Within RPBE//r²SCAN+rVV10, the reaction H2 → H* + H* (dissociative adsorption) on SiO2(0001) (α-quartz, bare, siloxane termination) (in-plane supercell area of 1.44 nm²) (remark: r2SCAN+rVV10 missed its lab check on barriers; another bond may react more easily; may be largely strain) is found to have an activation barrier (from the adsorbed state) of 3.40 eV, a transition-state energy (relative to the separated reactants) of 3.41 eV and a reverse barrier of 0.80 eV.